Simulation summary

We ran PBE0-D3(BJ)/SMD//B3LYP-D4 on the aqueous cleavage of the Al-P bond of Al(OH)2(H2O)-PH2 (a cluster model of AlP) by OH⁻ (3 further explicit waters, etchant at 1 mol/L, hydrolysis) (remark: this method missed its lab check; in ωB97M-V/SMD it lies below a neighboring minimum, so is no barrier from that side; includes the metal's uptake of water; the metal may hold too few waters) and found that its Gibbs energy of the second transition state relative to the separated reactants (H transfer, 25 °C) is -62.7 kJ/mol.
We ran r²SCAN+rVV10 on Hf0.5Zr0.5O2 (polar orthorhombic Pca2₁) doped with Ba on 3.12% of the cation sublattice and charge-balanced by vacancies on 1.56% of O sites (biaxially strained (-3%) (001) film, single Zr16Hf15BaO63 SQS, coherent polarization reversal by exchange of the polar and nonpolar spacer layers) and found that its mean travel of the anions relative to the cations is 0.585 Å and its effective charge of an anion over its travel is -2.06 e.
When a substitutional Co impurity at the Mg site in ordered Mg0.5Zn0.5O in Pmc2_1, orthorhombic (ordered phase of the alloy) is calculated with r²SCAN with HSE06 band edges (remark: less sure for a partly filled d or f shell; the host's gap may be too narrow; this method missed its lab check), the transition level above valence band (+2/+1) is 0.58 eV, the transition level below conduction band (+2/+1) is 3.29 eV, the transition level above valence band (+1/0) is 1.96 eV and the transition level below conduction band (+1/0) is 1.91 eV.
We ran binary-encounter-Bethe (BEB) theory on G0W0 levels//ωB97X-D3(BJ) on gaseous CrOF4 (name: tetrafluorooxochromium) (remark: not checked against measurements) and found that its electron-impact ionization rate coefficient (Maxwellian electrons, kT = 2 eV) is 2.2e-17 m³/s, its electron-impact ionization rate coefficient (Maxwellian electrons, kT = 3 eV) is 4e-16 m³/s, its electron-impact ionization rate coefficient (Maxwellian electrons, kT = 5 eV) is 4.7e-15 m³/s and its electron-impact ionization rate coefficient (Maxwellian electrons, kT = 10 eV) is 3.8e-14 m³/s.
We ran HISS on oxygen vacancy near the a-HfO2/a-Al2O3 interface (3-coordinated site (all Hf) in amorphous HfO2, 4.1 Å away from interface 1) (remark: one site in one model; the same calculation in HSE06 missed its lab check) and found that its transition level above valence band of amorphous HfO2 (+1/0) is 4.09 eV.
We ran DFT (r2SCAN) on a Zn atom (with a share of the trapped electrons; neighbours O at 1.95, 1.95 and 2.02 Å; nearest metal Ga at 2.51 Å; 1.42 Å from the defect) at an O vacancy (charge 0; the missing O was bonded to 1 Ga and 3 Zn; nearest metals Zn at 1.4 Å, Ga at 1.7 Å, Zn at 1.9 Å, Zn at 2.4 Å and Zn at 3.4 Å) in a-GaZnO (Ga:Zn = 1:2) (remark: a learned potential made the glass) and found that its gain of s electrons in the atom's sphere (relative to the same atom without the defect) is 0.05.
We ran r²SCAN on HSE06 geometries on Al on Ga's site next to F on N's site in wurtzite GaN in P63mc (charge +1, spin 1/2, about Cs symmetry, nucleus: N with 4 Ga at 1.94 Å, 1.94 Å from the atom with the most spin) (remark: this charge is never the stable one; in a test radical the isotropic part was over 25% off the all-electron value) and found that its isotropic ¹⁴N hyperfine coupling a is 34.3 MHz and its axial ¹⁴N hyperfine coupling b (A∥ = a + 2b) is 3.74 MHz.
When the gas-phase reaction of IrCl3 with CH3CH(CH3)OH to form Ir(CH3CH(CH3)O)Cl2 by proton transfer and HCl elimination is calculated with PBE0-D3(BJ)//ωB97X-D3(BJ) (remark: the same calculation in ωB97M-V missed its lab check on transition metals' reaction enthalpies; strong spin-orbit coupling is left out), the reaction enthalpy at 298 K is 18.9 kJ/mol.
When the V_Mo–Cl complex in moly disilicide (MoSi2) in I4/mmm, tetragonal (vacancy creation plus Cl insertion beside 5 Si, HCl dissociating to supply Cl and give off H2, removed Mo at the pure element's chemical potential) is calculated with DFT (r2SCAN) (remark: not checked against measurements; vacancy energies converge slowly with the cell's size in this crystal), the solution energy (without zero-point energy) is 7.41 eV and the solution energy (with zero-point energy) is 7.41 eV.
When polar Pca2₁ HfO2 with cation-site fractions of 6.25% Mg and 6.25% W (zero stress, one Hf28Mg2W2O64 special quasirandom structure (SQS)) is calculated with r²SCAN+rVV10, the effective coordination number of O is 3.3 and the mean bond length of O is 2.109 Å.
When a pair made of a substitutional Ge impurity at the Si site and a substitutional O impurity at the N site in beta-trisilicon tetranitride in P6_3/m, hexagonal (energetically preferred configuration in each charge state) is calculated with hybrid DFT (HSE06) (remark: not checked against measurements), the lowest principal value of the elastic dipole (positive if it expands the crystal) (charge -1, Fermi level at the valence band top) is 1.3 eV, the middle principal value of the elastic dipole (positive if it expands the crystal) (charge -1, Fermi level at the valence band top) is 2.1 eV and the highest principal value of the elastic dipole (positive if it expands the crystal) (charge -1, Fermi level at the valence band top) is 16.3 eV.
We ran hybrid DFT (HSE06) on a substitutional W impurity at the Ti site in tetragonal strontium titanium oxide in I4/mcm, tetragonal (charge +1, spin 1/2, about C1 symmetry, nucleus: Ti with 6 O at 1.89 to 2.00 Å, 3.92 Å from the atom with the most spin) (remark: hardly checked against measurements for such a metal; some of the distortion may be the host's own; the orbital term is left out, and may be large) and found that its axial ⁴⁷Ti hyperfine coupling b (A∥ = a + 2b) is 1.25 MHz.
We ran transition-state theory on ωB97M-V//r²SCAN+rVV10 on the ligand transfer F* + Ti(NMe2)4 → NMe2* + TiF(NMe2)3, which hands NMe2 to a top Hf atom (originally bonded to 6 F) on (100) HfF4 surface (1.52 nm² slab cell) (remark: r2SCAN+rVV10 missed its lab check on barriers; a higher saddle may lie on the way; a lower path may exist; the products lie above the transition state) and found that its log10 of the rate constant of crossing the barrier in s⁻¹ (from the adsorbed state, 150 °C) is 10.3, its log10 of the rate constant of crossing the barrier in s⁻¹ (from the adsorbed state, 250 °C) is 10.9 and its log10 of the rate constant of crossing the barrier in s⁻¹ (from the adsorbed state, 350 °C) is 11.2.
We ran DFT (r2SCAN) on a pair made of a substitutional C impurity at the O site and a substitutional La impurity at the Hf site in m-hafnium dioxide (O sublattice position coordinated by 3 Hf atoms, mean separation 2.08 Å, total spin magnetization 2 μB (charge state +1), 1 μB (charge state 0), metastable state of the 0 defect) (remark: it has rearranged away from the named sites; one charge is never the lowest (negative U); the host also self-traps holes; such energies were too low in their lab check) and found that its vertical emission energy if radiative (hole capture at charge 0) is 1.15 eV and its vertical photoionization energy (hole release from charge +1) is 3.32 eV.
When the •Ge≡Ge3 defect near the GeO2/Ge(001) interface (0.9 Å into the Ge from interface 1, total charge 0, reaction: Ge• + H2O → Ge-OH + H) is calculated with HISS (remark: one path at one site in one model; the bonds that change differ from those named; the released atom ends up bonded, not free; an end point may not be fully relaxed; may include a change elsewhere in the stack; the path dips below its end; not checked against measurements), the energy of the final state relative to the neutral dangling bond alone and H2O in the gas is 1.30 eV.
We ran hybrid DFT (HSE06) on a pair made of a substitutional C impurity at the O site and a substitutional Mg impurity at the Si site in low quartz (silicon(IV) oxide) (energetically preferred configuration in each charge state) (remark: the spin is unsure; the supercell may bias an open shell's anisotropy; depends on the cell's size; its two charges lie on unlike sites or axes; not checked against measurements) and found that its transition level above the valence band top at a hydrostatic volume change of -1.5% (0/-1) is 5.087 eV, its transition level above the valence band top at a hydrostatic volume change of +1.5% (0/-1) is 5.024 eV, its transition level above the valence band top at -2% biaxial strain in the (001) plane (0/-1) is 5.100 eV, its transition level above the valence band top at -1% strain under uniaxial stress along [100] in the most favourable orientation (0/-1) is 5.077 eV and its transition level above the valence band top at +1% strain under uniaxial stress along [100] in the most favourable orientation (0/-1) is 5.047 eV.
We ran PBE0-D3(BJ)/SMD//B3LYP-D4 on the H3O⁺-assisted cleavage of the Si–N bond of Si(NH2)F2-N(SiH3)2 (a Si3N4 model cluster) by H3PO4 in water (extra explicit H2O: 3, etchant: 1 mol/L, preassociated, mechanism: associative) (remark: this method missed its lab check) and found that its Gibbs energy of the fourth intermediate relative to the separated reactants (adduct, 25 °C) is -49.2 kJ/mol, its Gibbs energy of the fifth transition state relative to the separated reactants (Si-N breaks, 25 °C) is -19.3 kJ/mol and its Gibbs energy of the product complex relative to the separated reactants (25 °C) is -58.7 kJ/mol.
When Pd on Cu's site in amorphous Cu50Zr50 (mean over sites) is calculated with PBEsol on r²SCAN geometries (remark: the same calculation in r2SCAN missed its lab check; a learned potential made the glass; some hops end in hardly any well; sites were chosen for an easy hop of the host's atom), the activation energy of the vacancy hop relative to Cu's own (barrier difference less binding) is -0.19 eV.
We ran r²SCAN + a Boltzmann size-effect model on Pd3Be in Cmcm, orthorhombic (monocrystalline with (011) top facet, current flow along [100], zero surface specularity) (remark: not checked against measurements; its bulk resistivity comes from a calculation that missed its lab check) and found that its square-wire resistivity at 295 K (5 nm wide) is 10.6 μΩ cm, its square-wire resistivity at 295 K (10 nm wide) is 7.52 μΩ cm and its square-wire resistivity at 295 K (20 nm wide) is 5.78 μΩ cm.
When an O atom (neighbours Zn at 1.93 Å (which has 4 O), In at 2.05 Å (5 O), In at 2.13 Å (6 O); 3.23 Å from the defect) at an O vacancy (charge +2; the missing O was bonded to 3 Zn; nearest metals Zn at 2.1 Å, Zn at 2.2 Å, Zn at 2.8 Å, Zn at 2.8 Å and Zn at 3.2 Å) in a-InZnO (In:Zn = 1:2) (broadening of 1 eV, energy axis shifted so the ZnO peak matches experiment) is calculated with r²SCAN with a full core hole (remark: such values missed their lab check; a learned potential made the glass), the onset of the O K-edge absorption (where the cross-section reaches 0.25 Mb) is 531.24 eV, the centroid of the O K-edge absorption (over 528 to 548 eV) is 538.53 eV, the peak energy of the O K-edge absorption (1st of 2 peaks) is 532.8 eV and the peak energy of the O K-edge absorption (2nd of 2 peaks) is 537.7 eV.
When an adlayer of NH on Ir(100) (1.19 nm² cell) is calculated with rev-vdW-DF2 (remark: the surface itself rearranges; at best metastable in rev-vdW-DF2; a forced packing, past saturation), the mean formation energy per adsorbate (14.3 per nm², against NH3(g) and H2(g)) is 0.61 eV.
We ran r²SCAN+rVV10//rev-vdW-DF2 on the reaction 2 Ni(iPr-amd)2(g) + 7 Al(CH3)3(g) → Ni2Al3(s) + 4 Al(iPr-amd)(CH3)2(g) + 13/3 CH3CCH(g) + 65/6 H2(g) (iPr-amd: N,N'-diisopropylacetamidinate) (remark: this method missed its lab check, putting depositions too far uphill) and found that its electronic reaction energy is 1.51 eV, its reaction free energy with each gas at 1 bar (200 °C) is -5.03 eV, its reaction free energy with each gas at 1 bar (300 °C) is -6.03 eV and its reaction free energy with each gas at 1 bar (400 °C) is -7.05 eV.
We ran PBEsol on r²SCAN geometries on In impurity in molybdenum hemicarbide (Mo2C) in Pbcn, orthorhombic (element-rich limits at μ_i = μ_i(pure element) or where a vacancy formation energy reaches zero, other compounds neglected) (remark: not checked against measurements) and found that its equilibrium activation energy of diffusion as an interstitial, from its most stable site (Mo-rich) is 5.53 eV and its equilibrium activation energy of diffusion as an interstitial, from its most stable site (C-rich) is 5.83 eV.
When a parallel two-layer stack with ZrSe2 (AbC) below and MgBr2 (AbC) above (stacking written from the bottom layer up, anion sites capitalized, lattice mismatch fully accommodated by strain) is calculated with DFT (LDA) (remark: not checked against measurements), the interlayer spacing between the facing atomic planes is 3.016 Å, the electrostatic potential step (vacuum above minus below) is 179.1 mV, the interlayer shear mode of rigid layers is 17.2 cm-1 and the interlayer breathing mode of rigid layers is 33.4 cm-1.
When the aqueous cleavage of the Si-O bond of Si(CH3)2-O in the ring Si(CH3)2O(SiH2O)3 (a cluster model of a low-k organosilicate) by acid hydrolysis with H3O⁺ (associative pathway, 3 additional explicit waters, etchant concentration 1 mol/L) is calculated with PBE0-D3(BJ)/SMD//B3LYP-D4 (remark: this method missed its lab check; probably too high, as the hydronium must stay beside the bond), the Gibbs energy of the reactant complex relative to the separated reactants (25 °C) is 30.3 kJ/mol, the Gibbs energy of the first transition state relative to the separated reactants (Si-O forms and 2 H transfers, 25 °C) is 102.6 kJ/mol and the Gibbs energy of the product complex relative to the separated reactants (25 °C) is 44.6 kJ/mol.
We ran r²SCAN on HSE06 geometries on a pair made of a substitutional C impurity at the O site and a substitutional F impurity at the O site in α-aluminium oxide (charge 0, spin 1/2, about C1 symmetry, nucleus: Al with 4 O at 1.79 to 1.98 Å and 1 C at 1.93 Å, 1.93 Å from the atom with the most spin) and found that its quadrupole coupling eQVzz/h of ²⁷Al is -13.9 MHz and its net spin on the atom (in its Voronoi cell) is 0.017 electrons.
When a surface Zn atom (bonded to 3 O, and to F of the adsorbate; 1.2 Å below the adsorbate-free surface's top heavy atom) beside reacted NF3 (split into NO (with O from the slab, on O) and 3 × F (on Zn)) on hydroxylated w-ZnO(0001) with a bridging OH coverage of 5.6 nm⁻² (at a coverage of 0.92/nm²) is calculated with r²SCAN ΔSCF on r²SCAN+rVV10 geometries (remark: its lab check passed, but had no case like this; the slab has an unscreened polarization field; other products may be lower), the final-state (screening) part of the Zn 2p3/2 shift (relative to the substrate's own line) is 0.49 eV.
When the 48 Ga atoms in amorphous Ga-Zn oxide (Ga:Zn = 2:1) (defect-free, quenched sample 6) is calculated with HSE06 on r²SCAN geometries (remark: such values missed their lab check; a learned potential made the glass), the mean size of the quadrupole coupling C_Q of ⁷¹Ga (over all) is 17.0 MHz, the mean size of the quadrupole coupling C_Q of ⁷¹Ga (over the 39 bonded to 4 O) is 17.7 MHz and the mean size of the quadrupole coupling C_Q of ⁷¹Ga (over the 8 bonded to 5 O) is 13.1 MHz.
When gaseous MgClBr (name: bromochloromagnesium) is calculated with G0W0@ωB97X-D3(BJ)//ωB97X-D3(BJ) (remark: not checked against measurements), the binding energy of occupied level 2 (counted from the highest, with levels of like energy grouped) is 11.9 eV, the binding energy of occupied level 3 (counted from the highest, with levels of like energy grouped) is 12.1 eV, the binding energy of occupied level 4 (counted from the highest, with levels of like energy grouped) is 13.1 eV, the binding energy of occupied level 5 (counted from the highest, with levels of like energy grouped) is 23.6 eV and the binding energy of occupied level 6 (counted from the highest, with levels of like energy grouped) is 24.4 eV.
We ran detailed balance with unit sticking on optB88-vdW//rev-vdW-DF2 on PF3* on Si-terminated Mo5Si3(110) (remark: the same calculation in rev-vdW-DF2 missed its lab check on binding energies) and found that its log10 of the desorption rate constant in s⁻¹ (200 °C) is 4.4, its log10 of the desorption rate constant in s⁻¹ (300 °C) is 6.4 and its log10 of the desorption rate constant in s⁻¹ (400 °C) is 7.9.
We ran PBEsol ΔSCF on HSE06 geometries on a Si atom (bonded to 4 C at 1.78 to 1.93 Å; 2.3 Å from the defect's centre; 4.4 Å into the 4H-SiC from the interface at the Si face (0001) of 4H-SiC) at a Si vacancy (charge -2; 5.8 Å into the 4H-SiC from the interface at the Si face (0001) of 4H-SiC) in a stack of SiO2 on the polar faces of 4H-SiC (remark: atoms' shifts narrowly missed their lab check; one small model of the interface; the frozen core made Si's shifts 12% too large in test molecules) and found that its core-level Si 2p binding-energy shift (relative to the same atom without the defect) is 0.01 eV, its initial-state part of the Si 2p shift (relative to the same atom without the defect) is 0.13 eV and its final-state (screening) part of the Si 2p shift (relative to the same atom without the defect) is -0.12 eV.
We ran DFT (r2SCAN) on an O atom (bonded to 3 In and 1 Zn; 3.35 Å from the defect) at an O vacancy (charge +2; the missing O was bonded to 2 In and 1 Zn; nearest metals In at 2.4 Å, Zn at 2.6 Å, In at 2.8 Å, In at 3.0 Å and In at 3.1 Å) in a-InZnO (In:Zn = 2:1) (remark: such values missed their lab check; a learned potential made the glass; the sign means little, as η is near 1) and found that its quadrupole coupling C_Q of ¹⁷O is 3.49 MHz and its field-gradient asymmetry η is 0.92.